First-principles data

crystal & space group & case & method & remark & result \\
\hline
bare Ti(0001) & - & surface Ti atom (bonded to 9 Ti, and to 2 Cl and Mo of the adsorbate; level with the adsorbate-free surface's top heavy atom; one of 2 alike) beside the adsorbed product of the step MoCl5 → MoCl4* + Cl*, coverage 0.84 per nm² & r²SCAN on r²SCAN+rVV10 geometries & the product may have lower forms & ground-state q$_{Bader}$(Ti) 0.55 e; Bader atomic charge q(Ti) in the core-hole final state, hole charge counted -0.19 e; highest minus lowest initial-state Ti 2p3/2 core-level shift (CLS) among like atoms 0.17 eV \\
CH$_{3}$CH$_{2}$I(ads) → C$_{2}$H$_{5}$(ads) + I(ads) on Ru(0001) with 0.6 nm⁻² of preadsorbed para-cymene & - & 1.59 nm² cell, cymene: p-cymene & harmonic transition-state theory on rev-vdW-DF2 & this method missed its lab check on clean surfaces' barriers & log10 of the forward rate constant in s⁻¹ at 200 °C 9.1; log10 of the forward rate constant in s⁻¹ at 300 °C 9.7; log10 of the forward rate constant in s⁻¹ at 400 °C 10.2; log10 k$_{b}$ (s⁻¹ per site, unit coverages) at 300 °C -3.5 \\
amorphous phase of In-Ga-Zn-O with 4:2:3 cation stoichiometry & - & Zn atom (bonded to 4 O; 2.98 Å from the defect) at an O vacancy (charge 0; the missing O was bonded to 1 In, 1 Ga and 1 Zn; nearest metals Ga at 1.7 Å, Zn at 1.9 Å, In at 2.4 Å, Zn at 3.0 Å and Zn at 3.5 Å) & HSE06 on r²SCAN geometries & such values missed their lab check; a learned potential made the glass & C_Q(⁶⁷Zn) 51.9 MHz \\
In-Ga-O in the amorphous phase (In:Ga at. ratio 2:1) & - & O atom (bonded to 2 In and 1 Ga; 2.91 Å from the defect) at interstitial H (charge -1; as H on metal; nearest metals In at 1.8 Å, In at 2.0 Å, Ga at 2.4 Å, Ga at 3.3 Å and Ga at 3.6 Å) & r²SCAN & such values missed their lab check; a learned potential made the glass; usually not the lowest form at this charge & C_Q(¹⁷O) 5.32 MHz; electric field gradient asymmetry parameter 0.25 \\
diffusion of the interstitial H along the coincidence interface of C54 TiSi2(001) with Ta-terminated WC-type TaN(0001) & - & 7:19 surface cell match, 4.2° rotation, TaN strained by -1.2% and -1.8%, a < b < c setting & r²SCAN & this method missed its lab check; an idealized interface; the host has moments that may be an artifact; not relaxed in its magnetic state & segregation energy referenced to the identical defect in bulk TiSi$_{2}$ (negative values favor segregation) -0.68 eV \\
complex of one oxygen vacancy and 2 fluorine atoms near the interface of SiO$_{2}$ on the polar surfaces of Al$_{0.25}$Ga$_{0.75}$N & - & Al$_{0.25}$Ga$_{0.75}$N(0001) metal face/a-SiO$_{2}$ interface 1, 1.0 Å into the SiO$_{2}$ & HISS & one site in one model; not checked against measurements & passivation energy gain relative to 2 free F atoms (positive = bound), for charge +1 both with and without the added atoms 9.17 eV; passivation energy gain relative to 2 free F atoms (positive = bound), for charge 0 both with and without the added atoms 11.85 eV; binding energy relative to 2 free F atoms (positive if bound), Fermi level at the CBM of Al$_{0.25}$Ga$_{0.75}$N 11.59 eV \\
clean Y$_{2}$O$_{3}$(111) (bixbyite, space group Ia-3) & - & surface Y atom (bonded to 5 O, and to Cl of the adsorbate; 1.1 Å below the adsorbate-free surface's top heavy atom; Y-O 2.17 to 2.55 Å, Y-adsorbate Cl 2.91 Å) beside reacted HfCl4 (split into Cl3Hf (on O and Y) and Cl (on Y)), coverage 0.52 × 10¹⁴ cm⁻² & r²SCAN ΔSCF on r²SCAN+rVV10 geometries & its lab check passed, but had no case like this; its calibration, in a metal, may not carry over; other products may be lower; less sure for a transition metal in a compound & binding energy E$_{b}$ of the yttrium 3d5/2 level with respect to the vacuum level of the surface without adsorbates (calibrated to one measured line) 161.49 eV \\
hydroxylated wurtzite ZnO(0001), with 5.6 bridging OH per nm² & - & reaction O-H* + InCl3 → O-InCl2* + HCl (first ligand exchange), slab area 1.08 nm² per cell & rev-vdW-DF2//r²SCAN+rVV10 & not checked against measurements; includes a rearrangement of the surface; the polar slab has an unscreened field & E$_{ads}$ before reaction (negative = bound) -2.63 eV \\
Ga-Zn-O in the amorphous phase (Ga:Zn at. ratio 1:1) & - & O atom (bonded to 2 Ga and 1 Zn; 3.56 Å from the defect) at interstitial H (charge +1; as a hydroxyl; nearest metals Zn at 2.2 Å, Ga at 2.3 Å, Zn at 2.4 Å, Zn at 2.6 Å and Ga at 2.6 Å) & HSE06 on r²SCAN geometries & such values missed their lab check; a learned potential made the glass & C_Q(¹⁷O) 6.54 MHz \\
ordered Hf$_{0.5}$Zr$_{0.5}$O$_{2}$ & Pc & $\mathrm{Zn_{Hf}}$, net spin moment: 0 μB for charge 0, 1 μB for charge -1 & r²SCAN & one charge is never the lowest (negative U) & offset ΔQ of the potential energy curve minima for charge states 0 and -1 6.18 amu^½ Å; largest shift in atomic position between the relaxed 0 and -1 charge states 1.01 Å \\
HfO$_{2}$ & Pca2$_{1}$ & $\mathrm{N_{O}}$–$\mathrm{N_{O}}$ complex, charge +3, spin 1/2, on the O site with 3 Hf at a mean 2.10 Å and the O site with 4 Hf at a mean 2.18 Å, about C1 symmetry, nucleus: O with 4 Hf at 2.14 to 2.28 Å, 4.39 Å from the atom with the most spin & HSE06 & the electron may be partly the host's own & ¹⁷O isotropic hyperfine coupling constant -2.84 MHz; A$_{dip}$(¹⁷O) (A∥ = A$_{iso}$ + 2A_dip) -1.30 MHz; N↑ − N↓ in the atom's Voronoi cell 0.007 electrons; net p-electron spin within the atom's projector augmented-wave sphere 0.006 electrons \\
zircon-type HfSiO$_{4}$ & - & $\mathrm{Ti_{Hf}}$–$\mathrm{v_{O}}$ complex, in the q = +2 charge state & r²SCAN & - & O Bader charge (one atom, 2.0 Å from the defect center) -1.47 e; O Bader charge averaged over 2 atoms located 2.2 Å from the center of the defect -1.43 e; O Bader charge averaged over 2 atoms located 2.3 Å from the center of the defect -1.44 e; O Bader charge (one atom, 2.9 Å from the defect center) -1.43 e; O Bader charge (one atom, 3.0 Å from the defect center) -1.36 e; Hf Bader charge (one atom, 3.1 Å from the defect center) 2.74 e \\